Q: What does all-electron r2SCAN ΔSCF on r2SCAN+rVV10 geometries give for an N atom (bonded to 2 C) of gaseous pyridine (isolated molecular species)?
A: The EB(N 1s) − EB(N 1s of N bonded to 3 H in gas-phase NH3) is -0.93 eV.

Task: estimate the hybrid DFT (HSE06) result for W substituting for Ga (W_Ga) in wurtzite GaN (charge state +1, 2 unpaired electrons) (remark: from a small supercell, whose images affect the defect strongly).
Answer: on-site force constant of W along the softest direction 20.6 eV/Å², W self-force constant in the principal direction of intermediate stiffness 27.2 eV/Å² and maximum principal value of the onsite force-constant tensor Φii of the tungsten atom 27.2 eV/Å²